Calculated properties

compound  case  theory  remark  (+2/+1) charge transition level above the VBM of monoclinic HfO₂ [eV]  (+2/+1) charge-state transition energy measured downward from the bottom of the monoclinic HfO₂ conduction band [eV]  E(+2/+1) − E_V, with E_V of amorphous SiO₂ [eV]  thermodynamic transition level (+2/+1), energy below the conduction band minimum of amorphous SiO₂ [eV]  (0/-1) charge transition level above the VBM of monoclinic HfO₂ [eV]  (0/-1) charge-state transition energy measured downward from the bottom of the monoclinic HfO₂ conduction band [eV]
O interstitial near the m-HfO₂(001)/a-SiO₂ interface  amorphous SiO₂ layer, 5.5 Å away from interface 1, bonded to 1 oxygen when the charge is +2 and to 2 silicon when it is -2  HSE06  one site in one model; a metastable level; includes a wider rearrangement of the stack; the defect moves or rebonds away from this site; its depth differs with its charge; this method missed its lab check  2.52  3.16  3.07  4.41  3.43  2.25